{"formula": "kesterite copper zinc tin selenide", "sg": "I-4, No. 82", "case": "-0.5% equibiaxial strain in (100)", "xc": "DFT-r2SCAN", "c-axis lattice parameter [Å]": 11.33, "crystal density [g cm⁻³]": 5.655, "mean nearest-neighbor separation [Å]": 2.437, "smallest first-neighbour distance of tin [Å]": 2.582, "maximum distance from Sn to its first-shell neighbors [Å]": 2.582, "out-of-plane strain normal to (100) [%]": 0.618, "experimental value": "unstrained Cu2ZnSnSe4 (tetragonal, I-4): a = 5.693, c = 11.33 Å, density = 5.68 g/cm³ (experimental)"}
{"formula": "Sc-Zr-Ru-Co compound ScZrRuCo", "sg": "P4mm, No. 99", "case": "+2.4% equibiaxial strain in (100)", "xc": "DFT-r2SCAN", "c-axis lattice parameter [Å]": 6.460, "crystal density [g cm⁻³]": 7.338, "mean nearest-neighbor separation [Å]": 2.776, "smallest first-neighbour distance of cobalt [Å]": 2.751, "maximum distance from Co to its first-shell neighbors [Å]": 3.317, "out-of-plane strain normal to (100) [%]": -1.318}
{"formula": "dicopper sulfide", "sg": "Cmcm, No. 63", "xc": "DFT-PBEsol", "remark": "doubtful", "c-axis lattice parameter [Å]": 6.986}
{"formula": "sodium zinc arsenate", "sg": "I-4, No. 82", "case": "+1% [100] uniaxial strain", "xc": "DFT-r2SCAN", "c-axis lattice parameter [Å]": 7.608, "crystal density [g cm⁻³]": 3.799, "mean nearest-neighbor separation [Å]": 1.828, "smallest first-neighbour distance of oxygen [Å]": 1.692, "strain averaged over the two transverse directions [%]": -0.588}
{"formula": "Be3SeTe4Zn2", "sg": "R3m, No. 160", "case": "-0.75% [11-20] uniaxial strain", "xc": "DFT-PBEsol", "c-axis lattice parameter [Å]": 49.48, "crystal density [g cm⁻³]": 5.364, "mean nearest-neighbor separation [Å]": 2.402, "smallest first-neighbour distance of zinc [Å]": 2.458, "maximum distance from Zn to its first-shell neighbors [Å]": 2.621, "strain averaged over the two transverse directions [%]": 0.181}
{"formula": "GaGeInTe3", "sg": "I4mm, No. 107", "case": "+2% equibiaxial strain in (100)", "xc": "DFT-r2SCAN", "c-axis lattice parameter [Å]": 19.50, "crystal density [g cm⁻³]": 6.121, "mean nearest-neighbor separation [Å]": 2.882, "smallest first-neighbour distance of germanium [Å]": 2.759, "maximum distance from Ge to its first-shell neighbors [Å]": 2.995, "out-of-plane strain normal to (100) [%]": -1.308}
{"formula": "arsenic mononitride", "sg": "Cm, No. 8", "xc": "rev-vdW-DF2", "remark": "doubtful", "c-axis lattice parameter [Å]": 9.093}
{"formula": "bismuth selenide (Bi4Se3)", "sg": "R-3m, No. 166", "xc": "r²SCAN+D3(BJ)", "remark": "doubtful: two programs disagree under rVV10", "c-axis lattice parameter [Å]": 82.36}